DFT results

* balanced reaction Ru(CH2CHCHCH2)(CO)3(g) + 11 N2O(g) ⟶ Ru(s) + 11 N2(g) + 3 H2(g) + 7 CO2(g): CCSD(T) with measured sublimation enthalpies reaction enthalpy ΔH at T = 298 K -34.09 eV
* the reaction MoCl4(g) + 2 SiH4(g) → Mo(s) + 2 SiCl2(g) + 4 H2(g): ωB97M(2) with measured sublimation enthalpies (remark: the same calculation in ωB97M-V missed its lab check) reaction enthalpy ΔH at T = 298 K -0.42 eV
* reaction RhF6(g) + 3 chd(g) → Rh(s) + 3 C6H6(g) + 6 HF(g), chd: 1,3-cyclohexadiene: ωB97M(2) with measured sublimation enthalpies (remark: the same calculation in ωB97M-V missed its lab check) reaction enthalpy ΔH at T = 298 K -10.51 eV
* reaction NbCp(CO)4(g) + Si2Cl6(g) + 23/6 H2(g) → NbSi2(s) + 5/3 CH3CCH(g) + 4 CO(g) + 6 HCl(g): ωB97M-V with measured sublimation enthalpies and rev-vdW-DF2's formation energy of the solid (remark: this method missed its lab check) reaction enthalpy ΔH at T = 298 K 6.48 eV
* the reaction MoCl5(g) + 13/4 SiH3Cl(g) → MoSi2(s) + 5/4 SiCl4(g) + 13/4 H2(g) + 13/4 HCl(g): ωB97M-V with measured sublimation enthalpies and rev-vdW-DF2's formation energy of the solid (remark: this method missed its lab check) reaction enthalpy ΔH at T = 298 K -4.38 eV
* the reaction Ir(cod)Cp(g) + 13 HCOOH(g) → Ir(s) + 26 CO(g) + 43/2 H2(g), cod: 1,5-cyclooctadiene: CCSD(T) with measured sublimation enthalpies reaction enthalpy ΔH at T = 298 K 18.53 eV
* reaction Ni(PF3)4(g) + 2 SiH2I2(g) → NiSi2(s) + 4 PF3(g) + 4 HI(g), per Ni(PF3)4 consumed: ωB97M(2) with measured sublimation enthalpies and rev-vdW-DF2's formation energy of the solid (remark: the same calculation in ωB97M-V missed its lab check) reaction enthalpy ΔH at T = 298 K 4.93 eV
* the reaction Ta(CH3O)5(g) + 2 SiHCl3(g) → TaSi2(s) + 5 CO(g) + 11/2 H2(g) + 6 HCl(g): CCSD(T) with measured sublimation enthalpies and rev-vdW-DF2's formation energy of the solid reaction enthalpy ΔH at T = 298 K 11.56 eV
* reaction Ti(N(CH3)2)3Cp(g) + 2 SiH3CH3(g) → TiSi2(s) + 7/5 CpH(g) + 3 CH3NCH2(g) + 29/5 H2(g): CCSD(T) with measured sublimation enthalpies and rev-vdW-DF2's formation energy of the solid reaction enthalpy ΔH at T = 298 K 5.06 eV
* reaction Co(tmeda)Cl2(g) + 3/2 Si2H6(g) → CoSi2(s) + tmeda(g) + SiCl2(g) + 9/2 H2(g), tmeda: tetramethylethylenediamine: ωB97M-V with measured sublimation enthalpies and rev-vdW-DF2's formation energy of the solid (remark: this method missed its lab check) reaction enthalpy ΔH at T = 298 K -0.82 eV
* the reaction NiCp(NO)(g) + 1/2 Si2Cl6(g) + 9/2 H2(g) → NiSi(s) + CpH(g) + 3 HCl(g) + NH3(g) + H2O(g): ωB97M(2) with measured sublimation enthalpies and rev-vdW-DF2's formation energy of the solid (remark: the same calculation in ωB97M-V missed its lab check) reaction enthalpy ΔH at T = 298 K -1.59 eV
* reaction 2 Ru(chd)(CO)3(g) + Si3H8(g) → Ru2Si3(s) + 2 C6H6(g) + 6 CO(g) + 6 H2(g), chd: 1,3-cyclohexadiene: CCSD(T) with measured sublimation enthalpies and rev-vdW-DF2's formation energy of the solid reaction enthalpy ΔH at T = 298 K -0.97 eV